Simulation summary

Crystal & Space group & Theory & V/N [A^3/atom] \\
\hline
AuCu2AsS4 & P-42m & PET-OMat-S (machine-learned potential) & 20.0 \\